Compound	Symmetry	System	Method	Remark	Result
nitrided SiO$_{2}$ layer on (11-20)-oriented 4H-SiC	-	Si atom (bonded to 1 H at 1.75 Å and 4 C at 1.90 to 1.96 Å; bonded to the added H; 5.2 Å into the 4H-SiC from the interface) at interstitial H (charge -1; 3.8 Å into the 4H-SiC from the interface) in a stack	PBEsol ΔSCF on HSE06 geometries	atoms' shifts narrowly missed their lab check; one small model of the interface; the frozen core made Si's shifts 12% too large in test molecules	Si 2p binding energy shift with respect to the same atom without the defect -0.58 eV; initial-state term of ΔE$_{B}$(Si 2p) relative to the same atom in the defect-free model -0.51 eV; ΔE$_{B}$^final(Si 2p), screening term only, vs. the same atom without the defect -0.07 eV
the gas-phase protolysis Al(C2H5)2(NH2) + NH3 → Al(C2H5)(NH2)2 + C2H6	-	-	transition-state theory with Eckart tunneling on r2SCAN-D4//ωB97X-D3(BJ)	the same calculation in ωB97M-V missed its lab check on rates	log₁₀ of the second-order rate constant (cm³ molecule⁻¹ s⁻¹) in the infinite-pressure limit at 100 °C -15.0; log₁₀ of the second-order rate constant (cm³ molecule⁻¹ s⁻¹) in the infinite-pressure limit at 200 °C -14.6; log₁₀ of the second-order rate constant (cm³ molecule⁻¹ s⁻¹) in the infinite-pressure limit at 300 °C -14.2; log₁₀ of the second-order rate constant (cm³ molecule⁻¹ s⁻¹) in the infinite-pressure limit at 400 °C -13.9
clean β-Ga$_{2}$O$_{3}$(010) surface	-	surface Ga atom (bonded to 3 O, and to Cl of the adsorbate; 0.1 Å below the adsorbate-free surface's top heavy atom) beside reacted Cl2 (split into Cl (on O) and Cl (on Ga)), adsorbed at a surface density of 0.73 × 10¹⁴ per cm²	HSE06 ΔSCF on r2SCAN+rVV10 geometries	its lab check passed, but had no case like this; the surface is metastable, as it has a lower form; other products may be lower	Ga 2p3/2 core-level shift with respect to the substrate line 0.20 eV
non-crystalline In–Ga–Zn oxide with [In]:[Ga]:[Zn] = 5:1:3	-	In atom (with a share of the trapped electrons; neighbours O at 2.12, 2.15, 2.17 and 2.21 Å; nearest metal In at 2.91 Å; 3.73 Å from the defect) at an O vacancy holding one H (charge -1; as H on metal; the missing O was bonded to 2 In and 2 Zn; nearest metals Zn at 1.7 Å, Zn at 2.0 Å, In at 2.3 Å, In at 2.4 Å and Ga at 3.5 Å)	HSE06 ΔSCF on r2SCAN geometries	not checked against measurements; a learned potential made the glass; it may ionize in a larger cell; metals trap two of the electrons, and in HSE06 such forms are almost never as stable as charge +1; without the cell's charged background, about 0.2 eV higher per unit of positive charge	In 3d binding energy relative to the average for indium in the defect-free film -0.35 eV
P at the Σ13 (431)[-111] symmetric tilt grain boundary in fcc Cu	-	most stable site, one solute atom per 0.98 nm²	DFT (r2SCAN)	-	closest P-Cu separation at the solute atom 2.22 Å; Q$_{Bader}$(P solute) -0.57 e; Voronoi volume of the P solute 10.9 Å^3
clean hexagonal La$_{2}$O$_{3}$(0001)	-	Si atom (in C3H9Si; bonded to 3 C, and to O of the surface) of reacted SiMe3Cl (split into C3H9Si (on O) and Cl (on La)), adsorbed at a surface density of 0.83 × 10¹⁴ per cm²	HSE06 ΔSCF on r2SCAN+rVV10 geometries	its lab check passed, but had no case like this; other products may be lower; a little less sure, as it converged slowly	BE(Si 2p3/2) relative to E$_{vac}$ of the surface prior to adsorption (single-line experimental calibration) 105.56 eV
wurtzite Al0.67Sc0.33N with As on 4.17% of the anion sites	-	stress-free, one quasi-random Al32Sc16N46As2 cell, uniform polarization reversal through the layered hexagonal structure	DFT (r2SCAN)	not checked against measurements	polarisation switching barrier 162.5 meV per formula unit; energy difference between the reversed and initial states at fixed dopant positions 3.2 meV per formula unit; P$_{s}$ along c (ΔP/2) 110.4 μC cm⁻²
monoclinic HfO$_{2}$	-	Nb$_\text{Hf}$–O$_\text{i}$ pair, charge -1, atom: Nb with 8 O at 1.94 to 2.44 Å, part of the defect	DFT (r2SCAN)	-	QTAIM atomic charge of Nb in the ground state 2.78 e
4H-SiC	P6$_{3}$mc	Ti$_\text{Si}$–O$_\text{i}$ pair, 4H polytype, charge +1, spin 1/2, on the quasi-cubic site of Si, about Cs symmetry, nucleus: C with 1 O at 1.37 Å, 2 Si at 1.84 Å and 1 Ti at 2.35 Å, with the most spin	r2SCAN on HSE06 geometries	-	atomic spin population (Voronoi partitioning) 0.538 electrons
α-Al$_{2}$O$_{3}$	-	As$_\text{O}$, total magnetization (μB): 1 for q = +2, 0 for q = +1	DFT (r2SCAN)	one charge is never the lowest (negative U); such energies were too low in their lab check	vertical emission energy for radiative capture of an electron by the defect in charge state +2 3.45 eV; optical ionization energy (vertical) for electron detrapping from charge +1 6.15 eV; E$_{em}$^vert (h⁺ capture, initial q = +1) 1.00 eV; vertical excitation energy from the VBM to the defect level, initial charge state +2 3.70 eV
GaN	-	Zn$_\text{Ga}$–V$_\text{Ga}$ pair, total magnetic moment 0 μB for q = 0 and 1 μB for q = -1, metastable configuration at q = -1	HISS	the same atoms are lower as another defect; from an extrapolated curve; such barriers missed their lab check, and real ones can be far lower	classical activation energy for hole capture at charge -1, from the CC diagram 0.43 eV
non-crystalline In-Zn oxide of metal composition In:Zn = 2:1	-	In atom (bonded to 4 O and 1 H; to 5 O without the defect; 1.92 Å from the defect) at an O vacancy holding one H (charge -1; as H on metal; the missing O was bonded to 2 In and 2 Zn; nearest metals Zn at 1.8 Å, In at 1.8 Å, Zn at 2.3 Å, In at 2.3 Å and Zn at 3.3 Å)	DFT (r2SCAN)	such values missed their lab check, which had only other elements; a learned potential made the glass; the structure isn't a minimum in HSE06; it may ionize in a larger cell; metals trap two of the electrons, and in HSE06 such forms are almost never as stable as charge +1	¹¹⁵In C_Q 263 MHz; quadrupolar asymmetry 0.30
Si	-	Be$_\text{i}$, charge +1, spin 1/2, about D3d symmetry, nucleus: Si with 4 Si at 2.35 to 2.36 Å, 5.92 Å from the atom with the most spin, mean of 2 alike	hybrid DFT (HSE06)	rough, as it's sensitive to the k-mesh; the isotropic part lacks core polarization	isotropic hyperfine constant a(²⁹Si) -5.75 MHz; axial component b of the ²⁹Si hyperfine tensor (A∥ = a + 2b) -0.63 MHz
Ir(Me-amd)(CO)2 adsorbed on Ir(111) precovered with 6.2 CN per nm²	-	1.61 nm² cell, Me-amd: N,N'-dimethylacetamidinate	rev-vdW-DF2	the layer rearranges into a higher form than its reference, and a lower one may exist; the search may have missed a lower arrangement of the layer	net Bader charge of the adsorbate 1.40 e; adsorbate-induced work function change -1.62 eV; top harmonic vibrational frequency of the adsorbed species 3059 cm^-1
isolated Sn atom adsorbed at the B-type ledge of Pt(111) (triangular microfacet geometry)	-	-	DFT-PBEsol	-	step attachment energy at the ascending step edge, relative to the terrace (negative if bound to the step) -0.556 eV
bare (0001)-oriented ruthenium surface	-	N atom (bonded to C and Ta, and to Ru of the surface) of intact adsorbed Ta(NtBu)(NEt2)3, adsorbed at a surface density of 0.63 × 10¹⁴ per cm²	r2SCAN+rVV10	-	d_N-C 1.48 Å; d_N-Ta 1.93 Å; N–Ru(surf) bond length 2.11 Å; height above the topmost non-hydrogen atom of the adsorbate-free surface 2.2 Å
VSi$_{2}$	P6$_{2}$22	He$_\text{i}$ diffusion, along [001], the fastest diffusion direction	r2SCAN+rVV10 + harmonic transition-state theory on rescaled r2SCAN geometries and vibrations	not checked against measurements; rough, as the barrier is comparable to kT; most of the impurity would be trapped at vacancies, so a measured diffusivity would be lower; reaching this path from the most stable site may cost more	log10 diffusivity (m²/s, T = 100 °C) -7.9; log10 diffusivity (m²/s, T = 400 °C) -7.3; log10 diffusivity (m²/s, T = 800 °C) -7.1; effective activation energy of diffusivity, −k$_{B}$ d(ln D)/d(1/T), at 400 °C 0.09 eV; log₁₀[D₀/(m² s⁻¹)] at 400 °C -6.6
hafnon (HfSiO$_{4}$)	-	Mn$_\text{Hf}$, charge +2, spin 5/2, about Cs symmetry, nucleus: Mn with 6 O at 1.85 to 2.07 Å, part of the defect and with the most spin	DD-PBE0 on HSE06 geometries	transition-metal guests' couplings missed their lab check; the orbital term is left out, and may be large	isotropic part of the manganese-55 hyperfine interaction -86.0 MHz; dipolar part T of the ⁵⁵Mn hyperfine interaction (A∥ = a$_{iso}$ + 2T) 1.74 MHz
diffusion of the pair of substitutional Sb and a vacancy on Si sites along the Σ11 (113)[1-10] symmetric tilt grain boundary in fluorite NiSi2	-	-	RPBE	not checked against measurements; may depend on the cell's width	defect segregation energy with respect to bulk NiSi$_{2}$ (negative = bound) -1.58 eV
gas-phase abstraction MoH2(EtCp)2 + H → MoH2(cyclo[C(CH2CH2)CHCHCHCH])(EtCp) + H2	-	-	ωB97M-V//ωB97X-D3(BJ)	this method missed its lab check on transition metals' reaction enthalpies	enthalpy of reaction at 298 K -6.5 kJ mol⁻¹; free enthalpy of reaction Δ$_{r}$G at 100 °C and 1 bar -15.6 kJ mol⁻¹; free enthalpy of reaction Δ$_{r}$G at 200 °C and 1 bar -18.4 kJ mol⁻¹; free enthalpy of reaction Δ$_{r}$G at 300 °C and 1 bar -21.3 kJ mol⁻¹; free enthalpy of reaction Δ$_{r}$G at 400 °C and 1 bar -24.4 kJ mol⁻¹
zinc-blende BAs	-	Bi$_\text{B}$, charge state +2	DFT (r2SCAN)	such values missed their lab check, which had only other elements; one k-point can split like atoms by about 0.3 eV	B 1s core-electron binding energy shift ΔCEBE referenced to defect-free bulk (initial-state model, mean of 11 atoms at a distance of 3.5 Å from the defect centre) 0.88 eV
polar orthorhombic (Pca21) ZrO2 with Er on 6.25% of the cation sites and compensating vacancies on 1.56% of the O sites	-	(111) film at +2% biaxial strain, one quasi-random Zr30Er2O63 cell, uniform polarization reversal through the tetragonal structure	DFT (r2SCAN)	the same calculation in r2SCAN+rVV10 missed its lab check; real films switch at far lower fields	intrinsic coercive field from max. dE/dP along the path, forward switching 6.7 MV/cm; intrinsic coercive field from the maximum slope of the switching path, backward 3.9 MV/cm
a-Si$_{2}$N$_{2}$O carrying 1.7 NH$_{2}$, 3.4 OH and 3.4 NH groups per square nanometre	-	surface N atom (bonded to 3 H and Si; donating an H bond to F, donating an H bond to N; 0.5 Å below the adsorbate-free surface's top heavy atom) beside intact adsorbed WF6, adsorbed at a surface density of 0.85 × 10¹⁴ per cm²	r2SCAN on r2SCAN+rVV10 geometries	one small patch, and a learned potential made the glass; the surface is metastable, as it has a lower form; a bond of the surface opens	Q$_{Bader}$ of N (ground state) -1.60 e; atoms-in-molecules (AIM) charge on N with the core vacancy present and its charge counted -1.47 e
polar orthorhombic HfO$_{2}$(111) thin film (space group Pca2_1) with vanadium (111) top and bottom electrodes shorted together	-	ferroelectric thickness 6 cation layers, mismatch strain applied to the bcc V metal, abrupt junctions, one domain, P referred to centrosymmetric cubic fluorite	r2SCAN+rVV10	not checked against measurements	lower principal value of the electrode's lattice-mismatch strain when fitted to the film (positive if stretched) -2.6 %; algebraically larger principal strain of the electrode made commensurate with the film (compression negative) -0.1 %